Simulation summary

Cd2SeTe (R3m), -3% biaxial strain in the (0001) plane by DFT (PBEsol) => strain along the (0001) plane normal 2.687 %
GaInSb₂ (No. 216) by WC => formation energy from the elements -0.08 eV per atom
AsGa₄N₃ (No. 160) by DFT (PBEsol) => volume per atom 13.7 A^3/atom
Hg₂SSe (No. 156) by PET-MAD-S 1.6 (machine-learned potential) => volume per atom 27.9 A^3/atom